NaInPbO4 (sodium indium lead oxide) (I-4) by SevenNet-l3i5+D3(BJ) (machine-learned potential) -> volume 19.0 Å³ per atom
Na2YGaS4 (sodium yttrium gallium sulfide) (I-4) by PET-OMAD-S (machine-learned potential) (remark: doubtful: it relaxed to a cell whose proportions differ from the given one's by over 8%) -> volume 25.3 Å³ per atom